Computed values

r2SCAN meta-GGA run on reduced-density amorphous InGaZnO₄ (ρ = 4.75 g cm⁻³), In atom (bonded to 5 O; 3.51 Å from the defect) at interstitial H (charge -1; as a hydroxyl; nearest metals In at 2.6 Å, Zn at 2.7 Å, In at 2.7 Å, Ga at 3.0 Å and Ga at 3.1 Å) (remark: not checked against measurements; a learned potential made the glass; metals trap two of the electrons, and in HSE06 such forms are almost never as stable as charge +1; without the cell's charged background, about 0.2 eV higher per unit of positive charge; with the core hole its sign may differ) finished: initial-state In 1s core-level binding energy shift relative to the In average in the defect-free film = 0.06 eV, initial-state ΔBE(In 1s) vs. the same atom without the defect = 0.07 eV
RPBE ΔSCF on r2SCAN+rVV10 geometries run on pristine ruthenium (0001) substrate, Cl atom (bonded to W, and to Ru of the surface; one of 2 alike) of intact adsorbed WCl5, coverage 0.99 per nm² (remark: not checked against measurements; at best metastable, as a reacted form is lower) finished: chemical shift of the chlorine 2p3/2 binding energy relative to chlorine bonded to hydrogen in HCl vapour, corrected by adding the work function of the adsorbate-free surface = -3.61 eV
r2SCAN+rVV10 run on hexafluoroacetylacetone (enol) adsorbed on a free monolayer of MoS2, coverage 0.72 per nm², intact finished: net Bader charge of the adsorbate = -0.05 e, VL shift upon adsorption = 0.03 eV
r2SCAN+rVV10//rev-vdW-DF2 run on CH₃NCCH₂ on Al/Sc-terminated Al₃Sc(111) (remark: the same calculation in rev-vdW-DF2 missed its lab check on binding energies) finished: harmonic Gibbs free energy of adsorption at 10 Pa and 200 °C = -1.28 eV, harmonic Gibbs free energy of adsorption at 10 Pa and 300 °C = -0.99 eV, harmonic Gibbs free energy of adsorption at 10 Pa and 400 °C = -0.70 eV
r2SCAN+rVV10//rev-vdW-DF2 run on Ir(CH₃CH(CH₂)CH₃)F₅ adsorbed on the Al/Ir-terminated IrAl(110) surface (remark: the same calculation in rev-vdW-DF2 missed its lab check; a bond is so stretched that an adsorbate may be little more than its pieces; some starts fell apart, so it may be short-lived) finished: formation energy ΔE_f with respect to solid iridium and gaseous CH₄, HF and H₂ = 2.68 eV
HSE06 on r2SCAN geometries run on a-In–Ga–Zn–O with cation ratio In:Ga:Zn = 1:3:6, Zn atom (bonded to 4 O; 3.79 Å from the defect) at an O vacancy (charge 0; the missing O was bonded to 1 Ga and 3 Zn; nearest metals Zn at 1.4 Å, Zn at 1.6 Å, Zn at 2.0 Å, Ga at 2.5 Å and Zn at 2.9 Å) (remark: such values missed their lab check; a learned potential made the glass) finished: C_Q (e²qQ/h) of ⁶⁷Zn = 38.5 MHz
scalar-relativistic r2SCAN run on P–Kr pair (neutral atoms, isolated), lowest electronic state found, relative to the separate atoms (remark: not checked against measurements) finished: interatomic potential energy U(r) at r = 1.8 Å = 5.279 eV, interatomic potential energy U(r) at r = 2 Å = 2.976 eV, interatomic potential energy U(r) at r = 2.2 Å = 2.053 eV, interatomic potential energy U(r) at r = 2.4 Å = 1.511 eV, interatomic potential energy U(r) at r = 2.6 Å = 0.843 eV, interatomic potential energy U(r) at r = 2.8 Å = 0.458 eV
r2SCAN+rVV10 run on Al-doped polar orthorhombic Hf₀.₅Zr₀.₅O₂ (Pca2₁) with Al on 6.25% of cation sites and charge-compensating vacancies on 1.56% of O sites, (111) film at -2% biaxial strain, one quasi-random Hf15Zr15Al2O63 cell, uniform polarization reversal through the tetragonal structure (remark: not checked against measurements; the polar phase is strongly distorted; the tetragonal structure is distorted; the reversed state isn't stable) finished: energy barrier to the tetragonal phase = 0.3 meV per formula unit